Simulation summary

Formula; Symmetry; System; Theory; Result
SrLu2O4; Pnma; at 600 K; r2SCAN; "cubic force at classical thermal amplitudes (% of harmonic) 21; Γ_4ph as a percentage of Γ_total for heat-carrying phonons 10; off-diagonal contribution to lattice thermal conductivity in percent 17"
SnTeSe4; C2/m, no. 12; -; r²SCAN and r²SCAN+rVV10; static dielectric constant κ 51.1